DFT results

Within r²SCAN, lead diselenite (P2$_{1}$/c) is found to have a m$_{h}$* (harmonic average over directions) of 1.525 mₑ.
Ga$_{2}$GeSiO$_{7}$ (Cm) was studied in DFT-LDA (remark: doubtful), where its m$_{h}$* (harmonic average over directions) equals 2.006 mₑ.
Experiment gives Si (Fd-3m) at ambient pressure a hole mass of 0.5 m_e (single effective mass). type-VIII clathrate silicon (pressure: 0.5 GPa) was studied in GLLB-SC, where its m$_{h}$* (harmonic average over directions) equals 0.438 mₑ.
Mg$_{3}$ZnS$_{2}$Se$_{2}$ (I4/mmm) (+2.25% [100] uniaxial strain) was studied in GGA-PBE (remark: doubtful: the gap is so narrow that the bands may be inverted), where its m$_{h}$* (harmonic average over directions) equals 0.428 mₑ.
Within GFN1-xTB (tight binding), GeC$_{5}$ (P3m1) ((0001) biaxial strain, ε$_{∥}$ = +2.4%, ε$_{⊥}$ = 0) is found to have a m$_{h}$* (harmonic average over directions) of 0.718 mₑ, an E$_{strained}$ − E$_{unstrained}$ of 20.53 meV atom⁻¹ and an average in-plane normal stress (+ tensile, − compressive) of 17.13 GPa.
Within DFT-LDA, ZrSn$_{2}$GeO$_{8}$ (Cmm2) is found to have a m$_{h}$* (harmonic average over directions) of 1.549 mₑ.
Within PBE+D3(BJ), SiGe$_{3}$N$_{4}$O$_{2}$ (P1) (-1.6% [010] uniaxial strain) (remark: doubtful) is found to have a m$_{h}$* (harmonic average over directions) of 2.788 mₑ.
AgLi$_{3}$Se$_{2}$ (Cmme) was studied in GGA-PBE (remark: doubtful), where its m$_{h}$* (harmonic average over directions) equals 2.274 mₑ.
Within GGA-PBE, Mg3Zn2CdS3Se3 (P31m) (-2.4% uniaxial strain along [0001]) is found to have a m$_{h}$* (harmonic average over directions) of 0.351 mₑ.
tetragonal zirconium oxide was studied in GGA-PBE (remark: doubtful), where its m$_{h}$* (harmonic average over directions) equals 1.595 mₑ.
Within GGA-PBEsol, alpha-aluminium hydride (remark: doubtful) is found to have a m$_{h}$* (harmonic average over directions) of 2.982 mₑ.
BaSrZrTiO$_{6}$ (Pmm2) was studied in GGA-PBEsol (remark: doubtful), where its m$_{h}$* (harmonic average over directions) equals 1.276 mₑ.
Pb$_{2}$SnI$_{6}$ (P-3m1) was studied in rVV10, where its m$_{h}$* (harmonic average over directions) equals 0.670 mₑ, its shear modulus (VRH average) equals 8.02 GPa, its aggregate Young's modulus Y (VRH) equals 20.86 GPa, its C$_{11}$ equals 30.65 GPa and its C$_{12}$ equals 10.83 GPa.
Within optB88-vdW, Pb$_{2}$TiHfO$_{6}$ (Pmm2) (biaxially strained by -1% in the (001) plane) (remark: doubtful) is found to have a m$_{h}$* (harmonic average over directions) of 0.520 mₑ.
karrooite (magnesium dititanate) (biaxially strained by -1% in the (100) plane) was studied in GGA-PBEsol (remark: doubtful), where its m$_{h}$* (harmonic average over directions) equals 1.013 mₑ.
B$_{4}$N$_{3}$P (Amm2) was studied in rVV10 (remark: doubtful), where its m$_{h}$* (harmonic average over directions) equals 0.489 mₑ.
Within GGA-PBE, ScGa$_{2}$AlO$_{6}$ (R3) (remark: doubtful) is found to have a m$_{h}$* (harmonic average over directions) of 1.931 mₑ.
InAlO$_{3}$ (R-3c) was studied in DFT-LDA, where its m$_{h}$* (harmonic average over directions) equals 2.005 mₑ.
K$_{3}$GaSe$_{3}$ (P2$_{1}$/c) (biaxially strained by -1.5% in the (010) plane) was studied in GGA-PBE, where its m$_{h}$* (harmonic average over directions) equals 2.303 mₑ, its E$_{strained}$ − E$_{unstrained}$ equals 1.718 meV atom⁻¹ and its average in-plane normal stress (+ tensile, − compressive) equals -0.500 GPa.
MgZnHf$_{2}$O$_{6}$ (R3) was studied in r²SCAN (remark: doubtful), where its m$_{h}$* (harmonic average over directions) equals 2.175 mₑ.
Within r²SCAN, BaSrZrSnO$_{6}$ (P4$_{2}$/m) (remark: doubtful) is found to have a m$_{h}$* (harmonic average over directions) of 2.050 mₑ.
Within DFT-LDA, ZrTi2O6 (C2) (-1.5% biaxial strain in the (100) plane) (remark: doubtful) is found to have a m$_{h}$* (harmonic average over directions) of 2.141 mₑ.
Within GGA-PBE, a two-dimensional structure of Hf$_{3}$ZrSe$_{8}$ (ε$_{xx}$ = +6%, other strain components zero, x ∥ shortest lattice vector) is found to have a m$_{h}$* (harmonic average over directions) of 0.183 mₑ, an E$_{strained}$ − E$_{unstrained}$ of 27.66 meV atom⁻¹ and a σ$_{2D}$ (uniaxial, tensile positive) of 3.430 N/m.
titanium orthosilicate (F-43m) (pressure: 6 GPa) was studied in GGA-PBEsol (remark: doubtful), where its m$_{h}$* (harmonic average over directions) equals 1.601 mₑ.